DFT results

At the r²SCAN+rVV10 level, LiFe2RuO6 (space group R3) shows a max. atomic moment of 3.75 μB and a μ0M of 0.35 T.
At the DFT-r2SCAN level, NaZnN (space group P213, #198) shows a theoretical lowest direct bandgap of 0.72 eV.